DFT results

Crystal; Space group; experiment; Method; Remark; Formation energy [eV per atom]
trigonal MgMnTe2; P-3m1; -; PBE; not the ground state; -0.44
rhombohedral Pd3Co3Sn2; R-3m; -; PBEsol; doubtful: it includes the strain energy of another functional's geometry; -0.07
SiC; P3m1; SiC (β, cubic, F-43m): formation enthalpy = -65.3 kJ/mol (298 K); LDA; -; 0.46
rhombohedral SrCd3O4; R-3m; -; PBE; -; -1.65
tetragonal ordered CsPbCl1.5Br1.5; P-4m2; -; rSCAN; doubtful: it includes the strain energy of another functional's geometry; -1.64
hexagonal tungsten disilicide; P6_222; WSi2 (I4/mmm): formation enthalpy = -22.2 kcal/mol (298 K); PBEsol; doubtful: it includes the strain energy of another functional's geometry; -0.37
tetragonal Pb3Hf2SnO9; P4/mmm; -; r2SCAN; -; -2.42
orthorhombic TiHf2NbSi4; Pmmm; -; MACE-MPA-0 (machine-learned potential); -; -0.44
hexagonal BaSnS3; P6_3/mmc; -; PET-OMAD-S (machine-learned potential); -; -1.10
tetragonal V2N (divanadium nitride); I4_1/amd; V2N (P-31m): formation enthalpy = -264.5 kJ/mol (298 K); LDA; -; -1.13
monoclinic Ru5Pt3Ni2; P2/m; -; PBE; doubtful: it includes the strain energy of another functional's geometry; 0.15
tetragonal ordered InP0.2As0.8; I-4m2; -; AM05; doubtful: it includes the strain energy of another functional's geometry; -0.22
tetragonal SrZnO2 (strontium zinc oxide); P4/mmm; -; r2SCAN; doubtful: it includes the strain energy of another functional's geometry; -1.96
rhombohedral ordered Hf0.4Zr0.6O2; R-3m; -; RPBE; -; -3.24
tetragonal Ba2SrHf3O9; P4/mmm; -; PBE; -; -3.38
Pb2ZrTiO6; Pmm2; -; PBE; doubtful: it includes the strain energy of another functional's geometry; -2.37
PdSeS; Pca21; -; PBEsol; doubtful: it includes the strain energy of another functional's geometry; -0.29
orthorhombic Ba2SrTi3O9; Amm2; -; vdW-DF-cx; doubtful: it includes the strain energy of another functional's geometry; -3.47
monoclinic HgZnSnSe2S2; C2; -; LDA; doubtful: it includes the strain energy of another functional's geometry; -0.44
orthorhombic InGaAlSb3; Imm2; -; PBEsol; -; -0.09
tetragonal K2PdCl4 (potassium tetrachloropalladate(II)); P4/mmm; formation enthalpy = -259 kcal/mol; PBEsol; -; -1.42
monoclinic In4Al2As3Sb3; Cm; -; PET-OMat-S (machine-learned potential); -; -0.17
trigonal CuInO2 (copper indium oxide); P3m1; -; PBE; -; -0.83
orthorhombic ZrGe (zirconium monogermanide); Pnma; -; revTPSS; doubtful: it includes the strain energy of another functional's geometry; -0.98
trigonal ordered Sn0.125Ge0.875; P3m1; -; PBEsol; -; 0.04
Ga5NP3As; Imm2; -; PET-OMat-S (machine-learned potential); -; -0.29
hexagonal AuZn; P6_3/mmc; AuZn (Pm-3m): formation enthalpy = -46.1 kJ/mol (298 K); AM05; -; -0.10
monoclinic Na2ZnS2; P2_1/c; -; PBE; -; -0.99
monoclinic Sr2Cr2In; C2/c; -; PBE; -; 0.32
SrGaSn; P63/mmc; -; vdW-DF-C09; -; -0.67
YAlSe3; P63/mmc; -; LDA; doubtful: it includes the strain energy of another functional's geometry; -1.27
cubic perovskite rubidium lead bromide; -; -; TPSS; -; -1.35